According to HISS, the (11-20) face of V3Ru4Zn in R-3m, No. 166 (d_slab = 6.3 Å) has a computed band gap of 0.00 eV.
At the PBEsol level, a Cr substitutional on Fe in FeRh4Si2 in R-3m, No. 166 (1-in-4 replacement) shows a near-Fermi-level density of states (DOS, window half-width ≈ 0.4 eV) of 0.561 states/eV per atom, a degree of spin polarisation around E_F of -9.56 %, a net spin magnetization integrated over the cell of 14.42 μB and a highest spin moment of any atom of 3.056 μB.
At the HSE06 level, a neutral Cu-on-Si antisite in Ba3Cu3Si2 in R-3m (32-atom cell) shows a near-Fermi-level density of states (DOS, window half-width ≈ 0.4 eV) of 0.403 states/eV per atom.
At the HSE06 level, the (100) face of Ta5Co in C2/m, No. 12 (d_slab = 9.6 Å) (remark: doubtful) shows a work function of 4.08 eV.
At the PBEsol level, the (001) surface of Ag2In in Cmcm (7.2 Å film) (remark: doubtful) shows a near-Fermi-level density of states (DOS, window half-width ≈ 0.2 eV) of 0.482 states/eV per atom.
At the PET-OMat-S (machine-learned potential) level, a neutral H interstitial in ScPdAuAg in I-4m2 (32-atom cell, from the pure elements) shows a defect formation energy of 0.26 eV.
At the SCAN+rVV10 level, the (010) face of HgZn2SSe2 in Cm, No. 8 (d_slab = 8.0 Å) shows an E_vac − E_VBM of 5.93 eV.
At the LAK level, a Sn substitutional on Mn in AlB2-type MnB2 in P6/mmm, No. 191 (1-in-8 replacement) shows a near-Fermi-level density of states (DOS, window half-width ≈ 0.4 eV) of 0.216 states/eV per atom, a degree of spin polarisation around E_F of -16.85 %, a net spin magnetization integrated over the cell of 2.343 μB and a highest spin moment of any atom of 3.706 μB.
According to PBEsol, the (100) face of MnCo in Pmma, No. 51 (d_slab = 11.6 Å) has a work function of 5.38 eV.
At the r2SCAN level, the (001) face of ScIrGa2 in P2_1/m, No. 11 (d_slab = 4.8 Å) shows a near-Fermi-level density of states (DOS, window half-width ≈ 0.2 eV) of 0.622 states/eV per atom.
According to optB88-vdW, InGa5Te3Se3 in Cm, No. 8 has a computed band gap of 1.03 eV.
According to PBEsol, InGaAlSb3 in Amm2, No. 38 has a near-Fermi-level density of states (DOS, window half-width ≈ 0.4 eV) of 0.354 states/eV per atom.
According to PBEsol, the (010) surface of In3Ga2AsSb4 in Cm (4.4 Å film) has an E_vac − E_VBM of 4.88 eV.
At the GAM level, S substituting for O (site 1 of 3) in YCrO4F in C2/m (1 in 16) shows a computed widest gap in the density of states around E_F of 1.616 eV and a computed highest occupied to lowest unoccupied eigenvalue gap of 1.616 eV.
At the HISS+SOC level, the (001) surface of Hf2N in Pnnm (6.4 Å film) shows a computed band gap of 0.00 eV.
According to r²SCAN+SOC, the (110) surface of CaLaZn in I4mm (12.7 Å film) has a work function of 2.86 eV.
At the TASK level, a Zr substitutional on Ca in CaAl2O4 in P2_1/m, No. 11 (1-in-4 replacement) shows a net spin magnetization integrated over the cell of 1.997 μB and a highest spin moment of any atom of 1.266 μB.
According to GAM, the (010) face of AgBi2S3F in P2_1/m, No. 11 (d_slab = 9.8 Å) (remark: doubtful: it includes the strain energy of another functional's geometry) has a γ_surf of 0.19 J/m².
At the HSE06 level, the (110) face of SrCaAuAl in Amm2, No. 38 (d_slab = 6.2 Å) (remark: doubtful: it includes the strain energy of another functional's geometry) shows a γ_surf of 0.62 J/m².
At the vdW-DF-cx level, the (10-10) face of Ca2VIr3 in P6_3/mmc, No. 194 (d_slab = 9.5 Å) shows a computed band gap of 0.00 eV.
According to HISS, the (11-20) face of CaZnAsH in R-3m, No. 166 (d_slab = 10.2 Å) has an electron affinity of 2.64 eV.
At the HSE06+D3 level, a 2D form of ordered PtS1.5Se0.5 in Cm, No. 8 (number of layers: 1) shows a computed E_g (direct) of 2.618 eV.
According to v2-sregTM, the (101) surface of PtIn4 in P4/nbm (4.3 Å film) has a work function of 4.12 eV.
At the HSE06 level, a neutral Mg antisite on the Ga site in ordered Mg0.75Zn0.25Ga in P-1, No. 2 (32-atom supercell, referenced to the pure elements) (remark: doubtful: it includes the strain energy of another functional's geometry) shows a defect formation energy of 0.22 eV.